{"formula": "Pb2CaB6O12", "sg": "R-3, #148", "xc": "MACE-MPA-0 (machine-learned potential)", "C44 [GPa]": 9.91, "νH": 0.254, "longitudinal sound speed in the polycrystalline material [km s⁻¹]": 3.922, "transverse sound velocity vt of the polycrystalline aggregate [km s⁻¹]": 2.253, "elastic Debye temperature θD [K]": 321.3}
{"formula": "CuAl2PSe2", "sg": "I-4m2, #119", "xc": "SevenNet-0 (machine-learned potential)", "C44 [GPa]": 32.25, "νH": 0.345, "longitudinal sound speed in the polycrystalline material [km s⁻¹]": 5.100, "transverse sound velocity vt of the polycrystalline aggregate [km s⁻¹]": 2.483, "elastic Debye temperature θD [K]": 297.9}